{"compound": "Cd2Zn3SSe4", "space_group": "C2", "method": "r²SCAN", "electron band mass [m_e]": 0.12}
{"compound": "Hf2Ti2SnS10", "space_group": "C2/m", "method": "SOGGA", "electron band mass [m_e]": 0.67}
{"compound": "Cu3ScAl2SiSe8", "space_group": "P-4", "method": "GGA-PBEsol", "electron band mass [m_e]": 0.24}
{"compound": "Rb2BaSn2Se4", "space_group": "C2/m", "method": "r²SCAN", "electron band mass [m_e]": 0.32}
{"compound": "Sn2OFBr", "space_group": "Cmme", "method": "r2SCAN+D3(BJ)-ATM", "electron band mass [m_e]": 0.33}
{"compound": "CdSbSe2I", "space_group": "C2/m", "method": "rVV10+SOC", "electron band mass [m_e]": 0.26}
{"compound": "ScInZnSe3", "space_group": "Cmcm", "method": "optPBE-vdW", "remark": "doubtful", "electron band mass [m_e]": 0.85}
{"compound": "Pb4SnS3Se2", "space_group": "Imm2", "method": "HISS+SOC", "remark": "doubtful: the gap is so narrow that the bands may be inverted", "electron band mass [m_e]": 0.07}
{"compound": "tellurium disulfide", "space_group": "C2", "system": "freestanding sheet, 4 layers", "method": "HSE06+D3", "electron band mass [m_e]": 0.88}
{"compound": "gallium monosulfide", "space_group": "C2/m", "system": "freestanding sheet, 1 layer", "method": "DFT-LDA", "electron band mass [m_e]": 0.29}
{"compound": "Na2MgSnSe4", "space_group": "I-4", "method": "GGA-PBEsol", "electron band mass [m_e]": 0.24}
{"compound": "GaSBr", "space_group": "Pmn2_1", "method": "rVV10", "electron band mass [m_e]": 0.28}
{"compound": "Zn5Se3Te2", "space_group": "R3m", "method": "vdW-DF", "electron band mass [m_e]": 0.09}
{"compound": "Sn2NiF6", "space_group": "P-3", "method": "r2SCAN+rVV10", "electron band mass [m_e]": 2.38}
{"compound": "GaAl4N2P3", "space_group": "I-4m2", "method": "r2SCAN+D3(BJ)", "remark": "doubtful: the gap is so narrow that the bands may be inverted", "electron band mass [m_e]": 0.15}
{"compound": "Be2Cu4SnGeS8", "space_group": "C2", "method": "PBEsol+U", "remark": "doubtful", "electron band mass [m_e]": 0.23}
{"compound": "HfSSe", "space_group": "C2/m", "system": "sheet, 3 layers", "method": "mTASK", "electron band mass [m_e]": 0.41}
{"compound": "SrScAgTe3", "space_group": "Cmcm", "method": "r²SCAN", "electron band mass [m_e]": 0.68}
{"compound": "Li4SnPbS4Se2", "space_group": "Cm", "method": "HSE", "electron band mass [m_e]": 0.74}
{"compound": "PbTiO3", "space_group": "P21/m", "method": "SCAN+rVV10", "electron band mass [m_e]": 0.86}
{"compound": "Ba2BiI", "space_group": "R-3m", "method": "r2SCAN+D4+SOC", "electron band mass [m_e]": 0.39}
{"compound": "TiSn3S8", "space_group": "P2/m", "method": "r²SCAN", "electron band mass [m_e]": 0.69}
{"compound": "RbLiGeF6", "space_group": "P312", "method": "r2SCAN+D3(BJ)", "electron band mass [m_e]": 0.66}
{"compound": "CaCu3Si2Ge2O12", "space_group": "C2/m", "method": "r²SCAN", "remark": "doubtful", "electron band mass [m_e]": 7.77}